Simulation summary

rev-vdW-DF2 gives TiCpCl3 adsorbed on Si-terminated C54-TiSi2(111) precovered with 3.3 (Cp) per nm² (1.82 nm² surface supercell) a longest Ti-C bond length in the adsorbate of 2.38 Å, a d_C–C of the adsorbed species of 1.42 Å and a longest Ti-Cl bond length in the adsorbate of 2.27 Å.